YAgSSe [P2<sub>1</sub>, No. 4] (under 2 GPa) was studied in GGA-PBEsol, where its orientationally averaged effective hole mass (harmonic average) equals 0.458 m₀.
C<sub>3</sub>H<sub>6</sub>NSb [C2/c, No. 15] (under 1 GPa) was studied in HSE06+D3(BJ), where its calculated minimum direct band gap equals 4.331 eV.